Calculated properties

With HSE06 on r²SCAN geometries, we obtain for an In atom (bonded to 6 O; to 5 O without the defect; 3.33 Å from the defect) at interstitial H (charge -1; as H on metal; nearest metals Zn at 1.7 Å, Zn at 1.7 Å, Zn at 1.8 Å, In at 2.9 Å and Zn at 3.3 Å) in amorphous multicomponent oxide with In, Ga and Zn cations in a mole ratio of 5:1:6 (remark: such values missed their lab check, which had only other elements; a learned potential made the glass; usually not the lowest form at this charge; includes a lasting rearrangement of the glass) a ¹¹⁵In NQCC (C_Q) of -373 MHz.
Calculations on an In atom (bonded to 6 O at 2.11 to 2.47 Å) in amorphous multicomponent oxide with In, Ga and Zn cations in a mole ratio of 2:1:1 (melt-quench model no. 3, without defects) with HSE06 on r²SCAN geometries (remark: such values missed their lab check, which had only other elements; a learned potential made the glass) yield a ¹¹⁵In NQCC (C_Q) of -98 MHz.
With LAK on r²SCAN geometries, we obtain for an In atom (with a share of the trapped electrons; neighbours O at 2.09, 2.21, 2.27 and 2.51 Å; nearest metal In at 2.77 Å; 4.6 Å from the defect) at interstitial H (charge -1; as a hydroxyl; nearest metals Ga at 2.4 Å, Ga at 2.7 Å, In at 2.7 Å, Ga at 2.9 Å and Ga at 3.6 Å) in amorphous In-Ga-O with In:Ga = 1:5 (remark: such values missed their lab check, which had only other elements; a learned potential made the glass; metals trap two of the electrons, and in HSE06 such forms are almost never as stable as charge +1; includes a lasting rearrangement of the glass) a ¹¹⁵In NQCC (C_Q) of -397 MHz and an electric field gradient asymmetry parameter of 0.28.
Calculations on an In atom (bonded to 6 O; 3.55 Å from the defect) at interstitial H (charge -1; as a hydroxyl; nearest metals Zn at 2.6 Å, In at 2.6 Å, Zn at 3.0 Å, In at 3.0 Å and In at 3.2 Å) in amorphous multicomponent oxide with In, Ga and Zn cations in a mole ratio of 5:1:3 with r2SCAN meta-GGA (remark: such values missed their lab check, which had only other elements; a learned potential made the glass; it may ionize in a larger cell; metals trap two of the electrons, and in HSE06 such forms are almost never as stable as charge +1; includes a lasting rearrangement of the glass) yield a ¹¹⁵In NQCC (C_Q) of -334 MHz and an electric field gradient asymmetry parameter of 0.46.
With HSE06 on r²SCAN geometries, we obtain for an In atom (bonded to 5 O at 2.04 to 2.21 Å) in amorphous InGaZnO4 (cooled at 3 K/ps) (defect-free, quenched sample 1) (remark: such values missed their lab check, which had only other elements; a learned potential made the glass) a ¹¹⁵In NQCC (C_Q) of -206 MHz.
Calculations on an In atom (bonded to 5 O at 2.07 to 2.31 Å) in amorphous multicomponent oxide with In, Ga and Zn cations in a mole ratio of 2:2:1 (melt-quench model no. 1, without defects) with LAK on r²SCAN geometries (remark: such values missed their lab check, which had only other elements; a learned potential made the glass) yield a ¹¹⁵In NQCC (C_Q) of -224 MHz.
With LAK on r²SCAN geometries, we obtain for an In atom (bonded to 5 O; 3.87 Å from the defect) at an O vacancy holding one H (charge -1; as H on metal; the missing O was bonded to 3 In and 1 Ga; nearest metals Ga at 1.4 Å, In at 2.0 Å, In at 2.5 Å, In at 3.6 Å and Ga at 3.9 Å) in amorphous multicomponent oxide with In, Ga and Zn cations in a mole ratio of 3:1:1 (remark: such values missed their lab check, which had only other elements; a learned potential made the glass; metals trap two of the electrons, and in HSE06 such forms are almost never as stable as charge +1) a ¹¹⁵In NQCC (C_Q) of 324 MHz.
With LAK on r²SCAN geometries, we obtain for an In atom (bonded to 5 O; 3.34 Å from the defect) at interstitial H (charge -1; as a hydroxyl; nearest metals In at 2.7 Å, In at 2.7 Å, Ga at 2.9 Å, In at 3.0 Å and In at 3.0 Å) in amorphous In-Ga-O with In:Ga = 1:1 (remark: such values missed their lab check, which had only other elements; a learned potential made the glass; metals trap two of the electrons, and in HSE06 such forms are almost never as stable as charge +1) a ¹¹⁵In NQCC (C_Q) of 134 MHz.
Calculations on an In atom (bonded to 6 O at 2.08 to 2.27 Å) in amorphous In-Ga-O with In:Ga = 2:1 (melt-quench model no. 1, without defects) with r²SCAN with semicore states (remark: such values missed their lab check, which had only other elements; a learned potential made the glass; the sign means little, as η is near 1) yield a ¹¹⁵In NQCC (C_Q) of 194 MHz.
With HSE06 on r²SCAN geometries, we obtain for an In atom (with a share of the trapped electrons; neighbours O at 2.11, 2.21, 2.30 and 2.38 Å; nearest metal Zn at 2.86 Å; 1.42 Å from the defect) at an O vacancy holding one H (charge -1; as H on metal; the missing O was bonded to 1 In and 3 Zn; nearest metals In at 1.4 Å, Zn at 1.8 Å, Zn at 2.1 Å, Zn at 2.7 Å and Zn at 3.3 Å) in amorphous In-Zn oxide (In:Zn = 1:3) (remark: such values missed their lab check, which had only other elements; a learned potential made the glass; it may ionize in a larger cell; metals trap two of the electrons, and in HSE06 such forms are almost never as stable as charge +1) a ¹¹⁵In NQCC (C_Q) of 180 MHz and an electric field gradient asymmetry parameter of 0.40.
With LAK on r²SCAN geometries, we obtain for an In atom (bonded to 6 O; 3.91 Å from the defect) at interstitial H (charge -1; as H on metal; nearest metals Zn at 1.6 Å, Zn at 1.9 Å, Zn at 2.6 Å, Ga at 2.8 Å and Zn at 3.2 Å) in amorphous In-Ga-Zn oxide (In:Ga:Zn = 1:1:2) (remark: such values missed their lab check, which had only other elements; a learned potential made the glass; usually not the lowest form at this charge) a ¹¹⁵In NQCC (C_Q) of -293 MHz.
With LAK on r²SCAN geometries, we obtain for an In atom (bonded to 5 O at 2.02 to 2.30 Å) (the lower in coupling of 2 such) in amorphous In-Zn-O with In:Zn = 1:1 (melt-quench model no. 1, without defects) (remark: such values missed their lab check, which had only other elements; a learned potential made the glass; the sign means little, as η is near 1) a ¹¹⁵In NQCC (C_Q) of -294 MHz.
With r2SCAN meta-GGA, we obtain for an In atom (neighbours O at 2.02, 2.08, 2.16 and 2.18 Å; H at 1.85 Å; nearest metal In at 3.17 Å; 1.85 Å from the defect) at an O vacancy holding one H (charge -1; as H on metal; the missing O was bonded to 3 In; nearest metals In at 1.5 Å, In at 2.1 Å, In at 2.4 Å, Zn at 2.4 Å and In at 3.6 Å) in amorphous In-Zn-O with In:Zn = 2:1 (remark: such values missed their lab check, which had only other elements; a learned potential made the glass; it may ionize in a larger cell; metals trap two of the electrons, and in HSE06 such forms are almost never as stable as charge +1; includes a lasting rearrangement of the glass) a ¹¹⁵In NQCC (C_Q) of 221 MHz and an electric field gradient asymmetry parameter of 0.70.
Calculations on an In atom (bonded to 5 O; to 6 O without the defect; 2.52 Å from the defect) at an O vacancy (charge +2; the missing O was bonded to 1 In, 2 Ga and 1 Zn; nearest metals Ga at 2.4 Å, Zn at 2.5 Å, In at 2.5 Å, Ga at 2.8 Å and Ga at 3.6 Å) in amorphous multicomponent oxide with In, Ga and Zn cations in a mole ratio of 1:2:1 with LAK on r²SCAN geometries (remark: such values missed their lab check, which had only other elements; a learned potential made the glass) yield a ¹¹⁵In NQCC (C_Q) of 264 MHz.
Calculations on an In atom (bonded to 6 O; 3.87 Å from the defect) at an O vacancy holding one H (charge -1; as H on metal; the missing O was bonded to 3 In and 1 Zn; nearest metals In at 1.7 Å, In at 2.0 Å, In at 2.3 Å, In at 3.5 Å and In at 3.9 Å) in amorphous multicomponent oxide with In, Ga and Zn cations in a mole ratio of 10:1:1 with r2SCAN meta-GGA (remark: such values missed their lab check, which had only other elements; a learned potential made the glass; it may ionize in a larger cell; metals trap two of the electrons, and in HSE06 such forms are almost never as stable as charge +1) yield a ¹¹⁵In NQCC (C_Q) of -231 MHz and an electric field gradient asymmetry parameter of 0.18.
Calculations on an In atom (bonded to 5 O; to 4 O without the defect; 2.76 Å from the defect) at interstitial H (charge -1; as a hydroxyl; nearest metals In at 2.4 Å, In at 2.5 Å, In at 2.8 Å, In at 2.9 Å and In at 2.9 Å) in amorphous multicomponent oxide with In, Ga and Zn cations in a mole ratio of 4:1:1 with HSE06 on r²SCAN geometries (remark: such values missed their lab check, which had only other elements; a learned potential made the glass; it may ionize in a larger cell; metals trap two of the electrons, and in HSE06 such forms are almost never as stable as charge +1; includes a lasting rearrangement of the glass) yield a ¹¹⁵In NQCC (C_Q) of -137 MHz.